DFT (r2SCAN) run on amorphous In-Zn oxide (In:Zn = 1:3), Zn atom (bonded to 4 O; 3.85 Å from the defect) at an O vacancy (charge +2; the missing O was bonded to 3 In and 1 Zn; nearest metals In at 2.0 Å, Zn at 2.3 Å, In at 2.4 Å, In at 2.7 Å and In at 3.5 Å) (remark: not checked against measurements; a learned potential made the glass; includes a lasting rearrangement of the glass; without the cell's charged background, about 0.2 eV higher per unit of positive charge; with the core hole its sign may differ) finished: initial-state ΔBE(Zn 1s) vs. the Zn mean in the defect-free film = -0.09 eV, Zn 1s binding energy shift without final-state effects, relative to the same atom in the absence of the defect = 0.04 eV
r2SCAN+rVV10 run on GaN(10-10) with 1 ML OH atop surface Ga and 1 ML H atop surface N (one per site), band of the antisymmetric Ga-N stretch of NH bonded to three Ga (mixed with the Ga-O stretch of OH bonded to Ga; 11 modes per cell), 1.0 nm² cell (remark: not checked against measurements; less sure, as it couples to atoms that were held) finished: absolute IR intensity A per cell (E-field perpendicular to the surface) = 0.0 km/mol
rev-vdW-DF2 run on Al(N(CH3)2)F2(ads) on Al-terminated ZrAl3(110) in the D0₂₃ structure (remark: this method missed its lab check) finished: surface binding energy of the adsorbate, Eb (negative if bound) = -2.66 eV, formation energy referenced to solid Al and gas-phase CH4, NH3, HF and H2 = -3.65 eV
optB88-vdW//rev-vdW-DF2 run on cyclo[CH(CH2CH3)CH2CH2CH2CH2]* on Al-terminated Ni2Al3(10-11) (remark: the same calculation in rev-vdW-DF2 missed its lab check on binding energies) finished: G_ads (harmonic), 10 Pa, 200 °C = 0.53 eV, G_ads (harmonic), 10 Pa, 300 °C = 0.78 eV, G_ads (harmonic), 10 Pa, 400 °C = 1.02 eV
rev-vdW-DF2//r2SCAN+rVV10 run on SiH(NMe2)3 adsorbed on Si(111), with one Cl on each top Si atom, coverage 0.87 per nm², intact (remark: not checked against measurements; the gap nearly closes, so it's sensitive to the cell and method) finished: adsorption energy, negative when adsorption is favourable = -0.45 eV
DD-r2SCAN run on zinc-blende GaAs [F-43m], Ag on Ga's site, net spin 1 μB at charge -1 and 0 μB at charge -2 finished: ΔQ (-1/-2) = 1.96 amu^½ Å, maximum atomic displacement between charge states -1 and -2 = 0.07 Å
RPBE run on Nb impurity in the Σ5 (001) twist GB of fcc Rh, one solute atom per 0.72 nm² (remark: the same calculation in r2SCAN missed its lab check) finished: impurity segregation energy from substitutional solution in bulk rhodium, energetically most favourable site (negative if bound) = -0.17 eV
harmonic transition-state theory on optB88-vdW//rev-vdW-DF2 run on reaction Al(CH3)2(Cp)* → Al(CH3)2* + (Cp)* on Al/Cu-terminated θ-CuAl2(101) (remark: the same calculation in rev-vdW-DF2 missed its lab check on barriers) finished: log₁₀ of the forward rate constant kf (s⁻¹) at 200 °C = 9.3, log₁₀ of the forward rate constant kf (s⁻¹) at 300 °C = 10.0, log₁₀ of the forward rate constant kf (s⁻¹) at 400 °C = 10.5, log10 of the reverse rate constant in s⁻¹ at 300 °C, per site at unit coverages = 8.5, common logarithm of the reaction probability per molecule striking the surface from the gas at 300 °C = 0.0
hybrid DFT (HSE06) run on AlN (aluminum nitride), (V_N–Sc_Al) defect complex, charge -2, spin 1/2, about C1 symmetry finished: total net spin on aluminum atoms = 0.44 electrons, total net spin on nitrogen atoms = 0.20 electrons, total net spin on scandium atoms = 0.36 electrons
binary-encounter-Bethe (BEB) theory on G0W0 levels//ωB97X-D3(BJ) run on gaseous SiH2I, name: iodosilyl radical (remark: not checked against measurements) finished: peak position of the electron-impact ionization cross section = 53 eV
harmonic transition-state theory on optB88-vdW//rev-vdW-DF2 run on reaction CH3* → CH2* + H* on Al-terminated γ-TiAl(110) precovered with 10.2 CH3 per nm², 1.37 nm² cell (remark: the same calculation in rev-vdW-DF2 missed its lab check on clean surfaces' barriers; the surface itself rearranges; the layer rearranges into a lower form than its reference; the layer has a lower arrangement that the search missed; counts from the reactant's rearranged layer; the top may be too high, as its layer is in a higher form than the reactant's; may include a further rebuilding of the surface) finished: log₁₀ of the forward rate constant kf (s⁻¹) at 200 °C = 8.0, log₁₀ of the forward rate constant kf (s⁻¹) at 300 °C = 8.9, log₁₀ of the forward rate constant kf (s⁻¹) at 400 °C = 9.5, log10 of the reverse rate constant in s⁻¹ at 300 °C, per site at unit coverages = 0.0
HSE06 ΔSCF on r2SCAN geometries run on monoclinic hafnia, (V_O–La_Hf) defect complex, charge -1, on the O site with 3 Hf at 2.04 to 2.14 Å, atom: O with 2 Hf at 1.98 to 2.08 Å and 1 La at 2.24 Å, 2.2 Å from the defect (remark: such values missed their lab check) finished: O 1s core-level shift relative to the same site in the perfect crystal = -0.63 eV, O 1s XPS chemical shift vs. the mean of all oxygen sites in the defect-free crystal = -0.89 eV
DFT (r2SCAN) run on amorphous In-Ga-Zn-O (In:Ga:Zn = 10:1:1), O atom (bonded to 2 In and 1 Zn; 3.23 Å from the defect) at an O vacancy with one H 2.5 Å away (charge -1; as H on metal; the missing O was bonded to 2 In and 1 Ga; the metals nearest to the vacant site are In at 1.4 Å, Ga at 1.6 Å, In at 2.2 Å, In at 3.2 Å and In at 3.5 Å) (remark: not checked against measurements; a learned potential made the glass; metals trap two of the electrons, and in HSE06 such forms are almost never as stable as charge +1; without the cell's charged background, about 0.2 eV higher per unit of positive charge; with the core hole its sign may differ) finished: initial-state ΔBE(O 1s) vs. the O mean in the defect-free film = -0.20 eV, O 1s binding energy shift without final-state effects, relative to the same atom in the absence of the defect = 0.05 eV
optB88-vdW on rev-vdW-DF2 geometries run on unfunctionalized MgO(100), ordered monolayer of C6H6O (R-OH → RO* + H*, R = phenyl, H* on a surface anion) (remark: not checked against measurements; a small difference, which magnifies errors; at one density or more, protons moved, so the layer isn't quite the equation's product) finished: reaction energy per additional molecule as coverage goes from 3.25 to 3.79 nm⁻² (negative if favourable) = -1.2 eV, reaction energy per additional molecule as coverage goes from 3.79 to 4.55 nm⁻² (negative if favourable) = -0.7 eV
PBEsol ΔSCF on r2SCAN+rVV10 geometries run on (100)-oriented Si0.5Ge0.5 with a bare surface (tilted dimers, p(2×2) superstructure), C atom (in C2H6Ga; bonded to 3 H and Ga; one of 2 alike) of reacted GaMe3 (split into C2H6Ga (on Ge) and CH3 (on Si)), coverage 0.82 per nm² (remark: not checked against measurements; one random arrangement of the alloy; other products may be lower) finished: C 1s XPS chemical shift vs. gas-phase Ga(CH3)3 (C bonded to 3 H and Ga) = -0.89 eV
hybrid DFT (HSE06) run on indium zinc oxide (amorphous, 1 In per 1 Zn), O vacancy holding one H (charge 0; as H on metal; the missing O was bonded to 1 In and 2 Zn; nearest metals Zn at 1.8 Å, Zn at 1.9 Å, In at 2.7 Å, Zn at 3.2 Å and Zn at 3.7 Å) (remark: not checked against measurements; a learned potential made the glass; a separate and much higher structure than the next lower charge's) finished: energy relative to the average of the two neighboring charge states (positive if this form is never stable) = 1.92 eV
harmonic transition-state theory on optB88-vdW//rev-vdW-DF2 run on HCl* dissociation to Cl* + H* on Si-terminated NbSi2(10-12) at a preadsorbed F density of 13.7 nm⁻², 1.53 nm² cell (remark: the same calculation in rev-vdW-DF2 missed its lab check on clean surfaces' barriers; the surface itself rearranges; the layer rearranges into a higher form than its reference, and a lower one may exist; may include a further rebuilding of the surface) finished: log₁₀ of the forward rate constant kf (s⁻¹) at 200 °C = 7.6, log₁₀ of the forward rate constant kf (s⁻¹) at 300 °C = 8.1, log₁₀ of the forward rate constant kf (s⁻¹) at 400 °C = 8.5, log10 of the reverse rate constant in s⁻¹ at 300 °C, per site at unit coverages = 2.0
DFT (PBEsol) run on polar orthorhombic (Pca21) HfO2 with Al on 6.25% of the cation sites and Nb on 6.25% of the cation sites, (001) film at -2% biaxial strain, one quasi-random Hf28Al2Nb2O64 cell, uniform polarization reversal with oxygen crossing the cation planes, through Pbcm (remark: not checked against measurements) finished: ferroelectric switching barrier = 136.6 meV per formula unit, relative energy of the reversed state (initial state = 0, dopants not redistributed) = 1.8 meV per formula unit, switched charge density along c divided by two (Ps) = 70.7 μC/cm2
PBEsol on r2SCAN+rVV10 geometries run on M-phase (P21/c) Hf0.5Zr0.5O2 (111) film with 6 layers of metal ions and vacuum on both sides, Hf and Zr in alternate planes, bare, doped with 1 Si for Hf per 49 Å² cell, dopants in the middle layers (remark: not checked against measurements) finished: Si dopant formation energy with α-cristobalite as the source and m-HfO2 as the sink = 2.064 eV per Si, absolute value of the change in the vacuum potential jump on dopant incorporation = 0.38 eV
HSE06 on r2SCAN+rVV10 geometries run on vacancy-compensated, anion-doped Pca2₁ ZrO2 with C on 1.56% of anion sites and 1.56% of O sites empty, stress-free, Zr32CO62 cell (remark: not checked against measurements) finished: calculated Eg (counting any defect levels) = 3.65 eV
r2SCAN on r2SCAN+rVV10 geometries run on 2H-MoS2 (space group P63/mmc) with Se replacing 2.08% of the S atoms (7.7×10²⁰ cm⁻³), bulk layered crystal, periodic array of neutral dopants, at the undoped r2SCAN+rVV10 lattice, no spin-orbit coupling (remark: not checked against measurements) finished: conduction band velocity renormalization v/v_undoped at the nominal Fermi level for one electron per dopant (corrected for Brillouin-zone folding) = 1.02, Bloch spectral weight of the unfolded CB where EF would lie if each dopant donated one electron = 99 %, proportion of conduction-band wavefunction weight on Se sites at EF assuming one electron per dopant = 0.8 %, host CB weight on the substitution site before doping (at EF for one electron per dopant) = 0.6 %
rev-vdW-DF2//r2SCAN+rVV10 run on otherwise bare Si(001)-2×1 surface with a full top layer of Ge atoms, neutral Te atom on Si's site, 2.36 nm² cell (remark: r2SCAN+rVV10 missed its lab check; may include the trapping of the dopant's carrier) finished: segregation energy from the ninth to the second atomic layer, negative if favourable = -1.76 eV, energy change on moving the atom from the ninth to the third layer, between dimer rows = -0.64 eV, segregation energy from the ninth to the fourth atomic layer (between the dimer rows), negative if favourable = -0.53 eV, energy change on moving the atom from the ninth to the sixth layer = -0.21 eV
r2SCAN-D4/SMD//B3LYP-D4 run on the aqueous cleavage of the Si-Si bond of Si(NH2)3-SiH3 (a cluster model of silicon-rich nitride) by water, 3 further explicit waters, in pure water, associative path (remark: this method missed its lab check) finished: Gibbs free energy of association of the separated reactants into the reactant complex at 25 °C = 5.5 kJ mol⁻¹, first transition-state free energy with respect to infinitely separated reactants (silicon–oxygen bond formation and hydrogen transfer, 25 °C) = 63.9 kJ mol⁻¹, Gibbs energy change from the separated reactants to the first intermediate (adduct) at 25 °C = -14.9 kJ mol⁻¹, free energy of the Si–Si cleavage transition state TS2 at 25 °C relative to the reactants at infinite separation = 38.2 kJ mol⁻¹, free energy of intermediate 2, with the bond cleaved and a new group on the centre, relative to the isolated reactants at 25 °C = 10.4 kJ mol⁻¹, G(TS3, H transfer) − G(isolated reactants) at 25 °C = 12.8 kJ mol⁻¹
r2SCAN-D4/SMD//B3LYP-D4 run on aqueous cleavage of the Ti-N bond of Ti(NH2)3-NHTi(NH2)3 (a cluster model of a nitrogen-rich nitride of Ti) by HCl, 3 further explicit waters, etchant at 1 mol/L, its parts already together, direct path with no adduct (remark: this method missed its lab check; the metal has fewer neighbors than in many solids, so may react far more easily than its film; the metal may hold too few waters; ωB97M-V's barriers on metals are below measured ones; forms with a further bridge, which can be much lower, were left out) finished: free energy of activation ΔG_act (25 °C, max. rise from reactants or any prior minimum) = 64.7 kJ mol⁻¹, log10 of the pseudo-first-order Eyring rate constant per bond in s⁻¹ at 25 °C and 1 mol/L preassociated etchant = 1.5